First-principles data

formula  case  functional  remark  result
α-cristobalite SiO2(101) with single silanols (one OH per surface Si) at 4.9 per nm²  reaction O-Si(nPr)Cl2* + H2O + H2O → O-Si(nPr)Cl(OH)* + HCl + H2O (co-reactant's ligand exchange; following O-H* + Si(nPr)Cl3 → O-Si(nPr)Cl2* + HCl; the grafted Si is bonded to one O of the surface), 1.63 nm² cell  transition-state theory on HSE06-D3(BJ)//r2SCAN+rVV10  r2SCAN+rVV10 missed its lab check on barriers; a higher saddle may lie on the way; a lower path may exist  log10 of the rate coefficient in s⁻¹ for crossing the barrier out of the adsorbed state at 100 °C 1.0; log10 of the rate coefficient in s⁻¹ for crossing the barrier out of the adsorbed state at 200 °C 3.7; log10 of the rate coefficient in s⁻¹ for crossing the barrier out of the adsorbed state at 300 °C 5.4; log10 of the rate coefficient in s⁻¹ for crossing the barrier out of the adsorbed state at 400 °C 6.7
clean Si(111)-2×2 with adatoms  reaction SiHCl3(g) → SiCl3* + H* (dissociative adsorption; SiCl3 goes to the Si rest atom and H to the Si adatom) at an adatom and the nearest rest atom (bare Si and bare Si), 1.54 nm² cell  transition-state theory on rev-vdW-DF2//r2SCAN+rVV10  r2SCAN+rVV10 missed its lab check on barriers; a barrierless path may exist  common logarithm of the rate coefficient in s⁻¹ for reaction from the adsorbed state at T = 800 °C 10.4; common logarithm of the rate coefficient in s⁻¹ for reaction from the adsorbed state at T = 1000 °C 10.6
otherwise H-covered 4H-SiC(0001)  reaction NH2* → NH* + H* (decomposition of an adsorbed fragment; the group's H moves to a surface Si atom that is two bonds from its site) at two neighbouring top atoms (Si-NH2 and bare Si), 0.98 nm² cell  transition-state theory on HSE06-D3(BJ)//r2SCAN+rVV10  r2SCAN+rVV10 missed its lab check on barriers  log10(k/s⁻¹) at 1100 °C 6.5; log10(k/s⁻¹) at 1350 °C 7.4; log10(k/s⁻¹) at 1600 °C 8.2
clean Si(001)-2×1 whose outermost atomic layer is Ge  reaction N (adatom) + Ge (top layer) → N (top layer) + Ge (adatom) (an adatom's exchange into the top layer), 2.36 nm² cell  transition-state theory on r2SCAN+rVV10  not checked against measurements  log10(k/s⁻¹) at 400 °C 10.0; log10(k/s⁻¹) at 600 °C 10.5; log10(k/s⁻¹) at 800 °C 10.9; log10(k/s⁻¹) at 1000 °C 11.1
Si(001)-2×1 surface with a single subsurface Ge atom beneath the reactive site, otherwise clean  reaction BH2* → BH* + H* (decomposition of an adsorbed fragment; the group's H moves to a surface Si atom that is three or more bonds from its site, and its B atom bonds to a surface Si atom that is two bonds from its site) at the two atoms of one dimer (Si-BH2 and Si-H), 2.36 nm² cell  transition-state theory on RPBE//r2SCAN+rVV10  r2SCAN+rVV10 missed its lab check on barriers; a spin crossing wasn't calculated; a structure isn't fully relaxed; the path was followed in a higher electronic state; the surface rearranged as it relaxed  log10(k/s⁻¹) at 400 °C -0.1; log10(k/s⁻¹) at 600 °C 3.1; log10(k/s⁻¹) at 800 °C 5.1; log10(k/s⁻¹) at 1000 °C 6.5
β-Si3N4(0001) with 6.0 surface NH2 and 6.0 surface NH species per square nanometre  reaction N-H* + Si(nPr)(OMe)3 → N-Si(nPr)(OMe)2* + MeOH (first ligand exchange), 1.50 nm² cell  transition-state theory on HSE06-D3(BJ)//r2SCAN+rVV10  r2SCAN+rVV10 missed its lab check on barriers; a higher saddle may lie on the way  log10 of the rate coefficient in s⁻¹ for crossing the barrier out of the adsorbed state at 100 °C -2.7; log10 of the rate coefficient in s⁻¹ for crossing the barrier out of the adsorbed state at 200 °C 0.3; log10 of the rate coefficient in s⁻¹ for crossing the barrier out of the adsorbed state at 300 °C 2.3; log10 of the rate coefficient in s⁻¹ for crossing the barrier out of the adsorbed state at 400 °C 3.7